DFT results

formula	system	theory	remark	result
α-cristobalite SiO2(101) with 4.9 single silanols per nm²	C atom (in C2H7NSi; bonded to 3 H and N; one of 2 alike) of the adsorbed product of the step O-SiH(NMe2)2* + H → O-SiH(NMe2)* + HNMe2 (earlier: SiH(NMe2)3 binds at O-H and loses NMe2 as HNMe2), coverage 0.61 per nm²	PBEsol ΔSCF on r²SCAN+rVV10 geometries	its lab check passed, but had no case like this; the product may have lower forms	C 1s binding energy (referenced to the vacuum level of the adsorbate-free surface, calibrated to one measured line) 291.30 eV
0.25 ML O(hcp)/Ru(0001)-(2×2)	C atom (bonded to 2 H, N and C; one of 2 alike) of intact adsorbed SiMe3(NEt2), coverage 0.99 per nm²	r²SCAN ΔSCF on r²SCAN+rVV10 geometries	its lab check passed, but had no case like this	C 1s core-level binding energy relative to E_F (calibrated against one experimental peak) 285.27 eV
gaseous pyrrole	C atom (bonded to H, N and C; one of 2 alike), isolated molecule	HSE06 ΔSCF on r²SCAN+rVV10 geometries	-	C 1s ionization potential (IP, relative to vacuum, aligned to one experimental line) 290.81 eV; ΔBE(C 1s) vs. gas-phase CH4 (reference C bonded to 4 H) -0.03 eV
Si(100)-(2×1), with one H on each dimer atom	C atom (in C7H7O; bonded to H and 2 C; one of 5 alike) of reacted benzaldehyde (turned into C7H7O (with H from the slab, on Si)), coverage 0.85 per nm²	HSE06 ΔSCF on r²SCAN+rVV10 geometries	its lab check passed, but had no case like this; other products may be lower	C 1s binding energy (referenced to the vacuum level of the adsorbate-free surface, calibrated to one measured line) 289.13 eV
amorphous Al2O3 with 7.2 F atoms/nm²	C atom (bonded to 3 H and N; one of 2 alike) of intact adsorbed HNMe2, coverage 0.90 per nm²	PBEsol ΔSCF on r²SCAN+rVV10 geometries	its lab check passed, but had no case like this; one small patch, and a learned potential made the glass; the surface is metastable, as it has a lower form	C 1s binding energy (referenced to the vacuum level of the adsorbate-free surface, calibrated to one measured line) 292.38 eV
OH-terminated m-HfO2(-111) (terminal OH: 2.3 nm⁻², bridging OH: 2.3 nm⁻²)	C atom (bonded to H, C and N; one of 2 alike) of intact adsorbed 1,3-dimethylimidazol-2-ylidene, coverage 0.76 per nm²	HSE06 ΔSCF on r²SCAN+rVV10 geometries	its lab check passed, but had no case like this	C 1s binding energy (referenced to the vacuum level of the adsorbate-free surface, calibrated to one measured line) 291.37 eV
bare Mo(110)	C atom (bonded to 2 H, O and C; one of 4 alike) of intact adsorbed Si(OEt)4, coverage 0.89 per nm²	r²SCAN ΔSCF on r²SCAN+rVV10 geometries	its lab check passed, but had no case like this; partly dissociated, with a bond stretched by over 18%	C 1s core-level binding energy relative to E_F (calibrated against one experimental peak) 286.45 eV
surface-hydroxylated m-ZrO2(-111) (4.5 OH_br/nm²)	C atom (in C3H5O2; bonded to 3 H and C) of reacted EtCOOH (split into C3H5O2 (on Zr) and H (on O)), coverage 0.75 per nm²	HSE06 ΔSCF on r²SCAN+rVV10 geometries	its lab check passed, but had no case like this; other products may be lower	C 1s binding energy (referenced to the vacuum level of the adsorbate-free surface, calibrated to one measured line) 289.58 eV